[DD-PBE0 on HSE06 geometries] gallium(III) nitride, point defect Ge_{N}, charge +2, spin 3/2, about C3v symmetry, nucleus: Ga with 4 N at 1.92 to 1.96 Å, 5.0 Å from the atom with the most spin, mean of 6 alike (remark: the sign means little, as η is near 1): ⁶⁹Ga quadrupole coupling constant = -11.3 MHz
[DD-PBE0 on HSE06 geometries] β-gallia [C2/m, no. 12], C_{O}–N_{O} pair, charge 0, spin 1/2, on the O site with 3 Ga at a mean 1.87 Å and the O site with 3 Ga at a mean 1.87 Å, about Cs symmetry, nucleus: Ga with 4 O at 1.84 to 1.87 Å, 4.75 Å from the atom with the most spin, mean of 2 alike (remark: this charge is never the stable one): ⁶⁹Ga quadrupole coupling constant = 15.3 MHz, atomic spin population (Voronoi partitioning) = 0.002 electrons
[HSE] InGaZnO4 [P2/m], Al on Zn's site next to a vacancy of In, Ga and Zn ordered in rows, charge -1, spin 1/2, on the In site with 6 O at a mean 2.19 Å, about Cs symmetry, nucleus: Ga with 5 O at 1.87 to 2.17 Å, 3.7 Å from the atom with the most spin, mean of 2 alike: ⁶⁹Ga quadrupole coupling constant = 9.51 MHz, EFG asymmetry parameter η = 0.41, atomic spin population (Voronoi partitioning) = -0.001 electrons